First-principles data

Rh2O3(II)-type In2O3(010) (film thickness 11.0 Å) was studied in PBEsol, where its EA equals 6.1 eV. In experiments on In2O3 (Ia-3), the electron affinity is 4.5 eV. Within LDA, a free-standing 2D crystal of MoSTe (R3m) (1-layer) (remark: doubtful) is found to have an EA of 3.7 eV. Within HSE06+D3(BJ), a sheet of Ga2TeSe is found to have an EA of 3.6 eV. CuTlSe2(110) (I-42d) (film thickness 8.3 Å) was studied in PBE+D3(BJ), where its EA equals 4.7 eV. Within r2SCAN, iodine replacing sulfur (IS) (next to 1 Pt and 2 Zr) in a sheet of ZrPtS2Se2 (dopant: I, 8.33%) (remark: doubtful) is found to have an EA of 5.3 eV. Sb4SeTe5(010) (Cm) (film thickness 4.2 Å) was studied in PBE+D3(BJ), where its EA equals 3.3 eV. Ba2Bi2O2Se3(010) (C2/m) (film thickness 8.3 Å) was studied in PBE, where its EA equals 2.7 eV. Within LDA, MgO(110) (film thickness 9.0 Å) is found to have an EA of 2.5 eV. Experimentally, MgO (Fm-3m) has an electron affinity of 1 eV.